Relaxed structures from a DFT study of these cases:
- Rh in place of one Cu atom in the top plane of the Cu(110) surface
- Rh in place of one Cu atom 1.2 Å below the Cu(110) surface
- Rh in place of one Cu atom 2.5 Å below the Cu(110) surface
- Rh in place of one Cu atom 3.7 Å below the Cu(110) surface

They can include metastable forms, forms that only their symmetry keeps from distorting, and reference structures, such as a clean host or a free molecule. Many lattices were held, and may come from another functional. Learned potentials proposed many of the starting structures, and made any amorphous part.

A slab (53 Cu and 1 Rh atoms), relaxed in rev-vdW-DF2 with the first 18 atoms held:
54
Lattice="7.6515 0 0 -2.5505 7.2139 0 0 0 23.7" pbc="T T F"
Cu 0 0 5.5
Cu 3.401 1.202 5.5
Cu -0.85 2.405 5.5
Cu 2.551 3.607 5.5
Cu -1.7 4.809 5.5
Cu 1.7 6.012 5.5
Cu 5.526 0.601 6.775
Cu 1.275 1.803 6.775
Cu 4.676 3.006 6.775
Cu 0.425 4.208 6.775
Cu 3.826 5.41 6.775
Cu -0.425 6.613 6.775
Cu 0 0 8.05
Cu 3.401 1.202 8.05
Cu -0.85 2.405 8.05
Cu 2.551 3.607 8.05
Cu -1.7 4.809 8.05
Cu 1.7 6.012 8.05
Cu 5.527 0.603 9.327
Cu 1.274 1.803 9.325
Cu 4.677 3.006 9.329
Cu 0.424 4.207 9.329
Cu 3.827 5.411 9.325
Cu -0.426 6.611 9.327
Cu 0 0 10.615
Cu 3.401 1.203 10.606
Cu -0.849 2.404 10.614
Cu 2.551 3.607 10.605
Cu -1.701 4.809 10.614
Cu 1.7 6.01 10.606
Cu 5.528 0.602 11.882
Cu 1.274 1.804 11.883
Cu 4.681 3.006 11.89
Cu 0.421 4.207 11.89
Cu 3.828 5.409 11.883
Cu -0.426 6.61 11.882
Cu 3.406 1.201 13.15
Cu 1.696 6.012 13.15
Cu -0.848 2.405 13.165
Cu 2.551 3.606 13.152
Cu 5.95 4.807 13.165
Cu -2.55 7.213 13.157
Cu 5.514 0.606 14.463
Cu 1.283 1.81 14.457
Cu 4.677 3.003 14.472
Cu 0.424 4.21 14.471
Cu 3.818 5.403 14.457
Cu -0.412 6.607 14.462
Cu 3.387 1.199 15.63
Cu 2.55 3.606 15.629
Cu 1.713 6.013 15.63
Cu -0.852 2.418 15.657
Cu 5.954 4.795 15.657
Rh -2.55 7.213 15.682

A slab (53 Cu and 1 Rh atoms), relaxed in rev-vdW-DF2 with the first 18 atoms held:
54
Lattice="7.6515 0 0 -2.5505 7.2139 0 0 0 23.7" pbc="T T F"
Cu 0 0 5.5
Cu 3.401 1.202 5.5
Cu -0.85 2.405 5.5
Cu 2.551 3.607 5.5
Cu -1.7 4.809 5.5
Cu 1.7 6.012 5.5
Cu 5.526 0.601 6.775
Cu 1.275 1.803 6.775
Cu 4.676 3.006 6.775
Cu 0.425 4.208 6.775
Cu 3.826 5.41 6.775
Cu -0.425 6.613 6.775
Cu 0 0 8.05
Cu 3.401 1.202 8.05
Cu -0.85 2.405 8.05
Cu 2.551 3.607 8.05
Cu -1.7 4.809 8.05
Cu 1.7 6.012 8.05
Cu 5.526 0.601 9.327
Cu 1.277 1.803 9.331
Cu 4.676 3.005 9.327
Cu 0.425 4.208 9.327
Cu 3.825 5.411 9.327
Cu -0.426 6.612 9.331
Cu 0.003 0 10.612
Cu 3.398 1.201 10.612
Cu -0.847 2.403 10.606
Cu 2.549 3.605 10.61
Cu -1.699 4.81 10.61
Cu 1.698 6.013 10.606
Cu 5.527 0.601 11.885
Cu 1.276 1.8 11.898
Cu 4.677 3.001 11.883
Cu 0.425 4.208 11.878
Cu 3.826 5.412 11.883
Cu -0.426 6.614 11.898
Cu 3.397 1.2 13.164
Cu 6.796 2.393 13.151
Cu 2.569 3.601 13.154
Cu 5.934 4.812 13.154
Cu 1.707 6.021 13.151
Cu -2.546 7.213 13.164
Cu 5.527 0.6 14.459
Cu 1.281 1.787 14.499
Cu 4.684 3.003 14.463
Rh 0.426 4.207 14.498
Cu 3.819 5.409 14.463
Cu -0.429 6.626 14.5
Cu 3.431 1.21 15.646
Cu 5.073 7.202 15.646
Cu 6.774 2.377 15.671
Cu 2.591 3.601 15.669
Cu 5.912 4.811 15.667
Cu 1.73 6.036 15.672

A slab (53 Cu and 1 Rh atoms), relaxed in rev-vdW-DF2 with the first 18 atoms held:
54
Lattice="7.6515 0 0 -2.5505 7.2139 0 0 0 23.7" pbc="T T F"
Cu 0 0 5.5
Cu 3.401 1.202 5.5
Cu -0.85 2.405 5.5
Cu 2.551 3.607 5.5
Cu -1.7 4.809 5.5
Cu 1.7 6.012 5.5
Cu 5.526 0.601 6.775
Cu 1.275 1.803 6.775
Cu 4.676 3.006 6.775
Cu 0.425 4.208 6.775
Cu 3.826 5.41 6.775
Cu -0.425 6.613 6.775
Cu 0 0 8.05
Cu 3.401 1.202 8.05
Cu -0.85 2.405 8.05
Cu 2.551 3.607 8.05
Cu -1.7 4.809 8.05
Cu 1.7 6.012 8.05
Cu 5.526 0.604 9.325
Cu 1.274 1.805 9.324
Cu 4.679 3.005 9.331
Cu 0.422 4.208 9.331
Cu 3.828 5.409 9.324
Cu -0.425 6.61 9.325
Cu 0 0 10.598
Cu 3.399 1.202 10.605
Cu -0.85 2.404 10.613
Cu 2.551 3.607 10.602
Cu -1.7 4.809 10.613
Cu 1.703 6.011 10.605
Cu 5.504 0.607 11.879
Cu 1.287 1.818 11.879
Cu 4.669 3.002 11.888
Cu 0.433 4.21 11.888
Cu 3.814 5.395 11.88
Cu -0.402 6.606 11.878
Rh 0.001 -0.001 13.18
Cu 3.394 1.198 13.162
Cu -0.857 2.428 13.156
Cu 2.55 3.606 13.164
Cu 5.959 4.785 13.156
Cu 1.706 6.013 13.162
Cu 5.508 0.604 14.495
Cu 1.283 1.813 14.5
Cu 4.67 3.001 14.478
Cu 0.431 4.211 14.479
Cu 3.818 5.399 14.498
Cu -0.406 6.608 14.497
Cu 3.401 1.202 15.648
Cu -0.853 2.417 15.636
Cu 2.551 3.606 15.648
Cu 5.953 4.794 15.636
Cu 1.702 6.01 15.648
Cu 5.1 7.213 15.696

A slab (53 Cu and 1 Rh atoms), relaxed in rev-vdW-DF2 with the first 18 atoms held:
54
Lattice="7.6515 0 0 -2.5505 7.2139 0 0 0 23.7" pbc="T T F"
Cu 0 0 5.5
Cu 3.401 1.202 5.5
Cu -0.85 2.405 5.5
Cu 2.551 3.607 5.5
Cu -1.7 4.809 5.5
Cu 1.7 6.012 5.5
Cu 5.526 0.601 6.775
Cu 1.275 1.803 6.775
Cu 4.676 3.006 6.775
Cu 0.425 4.208 6.775
Cu 3.826 5.41 6.775
Cu -0.425 6.613 6.775
Cu 0 0 8.05
Cu 3.401 1.202 8.05
Cu -0.85 2.405 8.05
Cu 2.551 3.607 8.05
Cu -1.7 4.809 8.05
Cu 1.7 6.012 8.05
Cu 5.526 0.601 9.329
Cu 1.275 1.803 9.308
Cu 4.676 3.006 9.329
Cu 0.426 4.211 9.332
Cu 3.826 5.41 9.325
Cu -0.426 6.61 9.332
Cu 3.423 1.195 10.603
Cu 6.78 2.411 10.603
Cu 2.56 3.621 10.598
Cu 5.948 4.806 10.609
Cu 1.704 6.014 10.609
Cu 5.092 7.2 10.598
Cu 5.533 0.603 11.893
Rh 1.275 1.803 11.89
Cu 4.669 3.003 11.893
Cu 0.418 4.228 11.894
Cu 3.826 5.41 11.892
Cu -0.418 6.592 11.894
Cu 3.426 1.197 13.181
Cu 6.776 2.408 13.181
Cu 2.566 3.622 13.18
Cu 5.942 4.804 13.163
Cu 1.71 6.015 13.163
Cu 5.086 7.198 13.18
Cu 5.529 0.603 14.495
Cu 1.276 1.803 14.497
Cu 4.673 3.002 14.495
Cu 0.427 4.207 14.47
Cu 3.826 5.41 14.493
Cu -0.427 6.612 14.47
Cu -1.689 4.809 15.637
Cu 1.69 6.01 15.637
Cu 0.01 0.003 15.657
Cu 3.388 1.197 15.656
Cu -0.837 2.408 15.656
Cu 2.541 3.602 15.657
